Q: What does DFT-PBEsol give for Pb4ZnS4Se (space group R3m, #160)?
A: The heat of formation is -0.51 eV atom⁻¹.

Q: What does vdW-DF3-opt2 give for ordered Sn0.25Si0.375Ge0.375 (space group Cm, #8)?
A: The heat of formation is 0.07 eV atom⁻¹.

Q: What does rVV10 give for VMoNbS6 (space group Cm, #8)?
A: The heat of formation is -1.04 eV atom⁻¹.

Q: What does DFT-PBEsol give for SrPb3Se4 (space group Cmmm, #65)?
A: The heat of formation is -0.92 eV atom⁻¹.

Task: estimate the DFT-PBEsol result for Ti3AgN2 (space group P6_3/mmc, #194).
Answer: heat of formation -1.34 eV atom⁻¹

Task: estimate the r²SCAN+D3(BJ) result for SiSe2 (space group I4/mcm, #140).
Answer: heat of formation -0.47 eV atom⁻¹
Measurements on SiSe2 (phase not stated) find a formation enthalpy of -177.6 kJ/mol (single crystal, 298.15 K, fluorine combustion calorimetry).

Q: What does PET-OMat-S (machine-learned potential) give for Ag2InAlS2Se2 (space group C2)?
A: The heat of formation is -0.56 eV atom⁻¹.

Q: What does DFT-r2SCAN give for BaMgAu2Ga2 (space group P-3m1)?
A: The heat of formation is -0.64 eV atom⁻¹.